Computed values

- tetragonal IrLa5Se4 (space group I4/mmm, tetragonal): r2SCAN+rVV10 interband part of Im ε(ω) at a photon energy of 3 eV 4.9, interband part of Im ε(ω) at a photon energy of 5 eV 8.6
- rhombohedral ZrNaS2 (space group R-3m, rhombohedral): r²SCAN unscreened Drude plasma energy 3.93 eV, minimum unscreened plasma energy over polarizations 1.28 eV, energy of the lowest plasmon mode 1.81 eV, threshold photon energy ħω_ib for interband absorption 2.59 eV, width of the transparency window above the plasmon 0.78 eV, solar absorptance of an opaque sample 60 %
- tetragonal ScCu2Sb2O4Se2 (space group I4/mmm, tetragonal): r2SCAN+rVV10 bandgap calculated with spin–orbit coupling (SOC) 0.00 eV
- monoclinic Nb2SrTl2O7 (space group C2/m, monoclinic): r2SCAN+rVV10 electron occupation of the 2p subshell per oxygen atom 4.9, occupied O 2p band center relative to the valence band maximum -2.72 eV
- orthorhombic SnAu7Cu5 (space group Imm2, orthorhombic): r²SCAN total DOS at the Fermi energy calculated with SOC 0.28 per eV per atom
- rhombohedral BaGeF (space group R-3m, rhombohedral): r²SCAN electron occupation of the 2p subshell per fluorine atom 5.7, mean energy of the filled fluorine 2p states measured from the Fermi level -6.36 eV
- triclinic C11H9N3 (space group P-1, triclinic): r2SCAN+rVV10 shifted to the HSE06 gap direct optical absorption onset E_onset at 1 μm⁻¹ 3.53 eV, theoretical energy difference ΔE (absorption onset minus band gap) 0.05 eV, direct optical absorption onset E_onset at 10 μm⁻¹ 3.56 eV, α_dir(589 nm) 0.00 per μm, photovoltaic efficiency limit of a 0.5 μm film from direct optical transitions 1.1 %
- hexagonal Nb4C3As (space group P63/mmc, hexagonal): r²SCAN density of states at the Fermi level 0.24 per eV per atom
- CaIr4Bi12 (space group Im-3): r2SCAN+rVV10 density of states at the Fermi level 0.27 per eV per atom
- BaMo2O4(PO4)2 (space group P21/c): r²SCAN valence-band separation Ev1 − Ev2 0.00 eV
- CaMg14Si (space group Amm2): r²SCAN electron occupation of the 3p subshell per silicon atom 4.1, mean energy of the filled silicon 3p states measured from the Fermi level -2.42 eV
- Zr2CrCoIr2Al2 (space group P-4m2): r²SCAN magnetic moment 0.2 μ_B/atom
- alpha-VBiPbO5: HSE theoretical Eg (direct) 4.06 eV, bandgap calculated with spin–orbit coupling (SOC) 3.82 eV, theoretical minimum direct band gap with spin-orbit coupling 3.91 eV
- tetragonal Al4GaAu3Sr2 (space group P-4m2, tetragonal): r²SCAN interband part of Im ε(ω) at a photon energy of 0.5 eV 68, interband part of Im ε(ω) at a photon energy of 0.75 eV 34, interband part of Im ε(ω) at a photon energy of 1 eV 33, interband part of Im ε(ω) at a photon energy of 1.25 eV 22, interband part of Im ε(ω) at a photon energy of 1.5 eV 20, interband part of Im ε(ω) at a photon energy of 2 eV 14
- Ba2Mg(BO3)2 (space group R-3m): r²SCAN mean net atomic charge of Ba from Bader analysis 1.60 e, mean net atomic charge of Mg from Bader analysis 1.78 e, mean net atomic charge of B from Bader analysis 2.39 e, mean net atomic charge of O from Bader analysis -1.62 e
- orthorhombic VCuNa2F7 (space group Pnma, orthorhombic): HSE magnitude of the largest V magnetic moment within atomic spheres 1.53 μB, magnitude of the largest Cu magnetic moment within atomic spheres 0.83 μB
- orthorhombic Sn2ZnPt2RhY3 (space group Amm2, orthorhombic): r²SCAN intraband plasma frequency 3.58 eV, √⟨v_F²⟩ 3.84 ×10⁵ m/s, λ × ρ0 17.0 ×10⁻¹⁶ Ω m², ħω_p,min 2.76 eV, ωp,max 4.51 eV, figure of merit ρλ along the optimal transport axis 10.2 ×10⁻¹⁶ Ω m²
- orthorhombic Zr6CI14 (space group Cmce, orthorhombic): r2SCAN+SOC valence-band spin splitting 0.00 meV, VB spin-splitting coefficient α 0.00 eV Å, energy separation of the spin-split conduction bands 0.00 meV, conduction band spin splitting parameter αc 0.00 eV Å
- BaNiZn3 (space group Cmcm): r²SCAN electric field gradient Vzz at Ba -12.5 ×10²¹ V/m², EFG asymmetry (Ba) 0.32, magnitude of the Ba quadrupole coupling constant 71.6 MHz, highest zero-field quadrupole resonance frequency of the Ba nuclei 36.4 MHz, electric field gradient Vzz at Ni -4.06 ×10²¹ V/m², EFG asymmetry (Ni) 0.07
- monoclinic C15H14BrNO (space group C2, monoclinic): r2SCAN+rVV10 electric field gradient Vzz at O 13.3 ×10²¹ V/m², EFG asymmetry (O) 0.33, magnitude of the O quadrupole coupling constant 8.23 MHz, highest zero-field quadrupole resonance frequency of the O nuclei 2.42 MHz, electric field gradient Vzz at N -7.42 ×10²¹ V/m², EFG asymmetry (N) 0.15
- cubic NbRb3Po4 (space group I-43m, cubic): HSE theoretical Eg 1.4 eV
- Mg2CuIn (space group I4/mmm): r²SCAN density of states at the Fermi level 0.29 per eV per atom
- ErNiAl (space group P-62m): r²SCAN CIELAB lightness 79, a* value -4, b* value 0.00, C* value in CIELAB color space 4
- Mn3Sb5O9I3 (space group P-1): HSE magnitude of the largest Mn magnetic moment within atomic spheres 4.17 μB